At the r2SCAN level, AlNi5 (space group Cmmm) shows a density of states within about 0.2 eV of the Fermi level of 0.753 states/eV per atom, a spin polarisation near the Fermi level of -51.98 % and a largest spin moment on one atom of 0.527 μB.